Simulation summary

We ran HSE06 on a Lu dopant on a Hf site (Lu(Hf)) in monoclinic hafnium oxide (space group P21/c, #14) (charge +1, spin 1, about C1 symmetry, nucleus: Hf with 7 O at 2.05 to 2.19 Å, 3.84 Å from the atom with the most spin) (remark: a lower, rearranged state exists; the isotropic part lacks core polarization) and found that its isotropic hyperfine coupling constant of ¹⁷⁷Hf is -10.2 MHz and its dipolar ¹⁷⁷Hf hyperfine coupling constant T (A∥ = a_iso + 2T) is 0.37 MHz.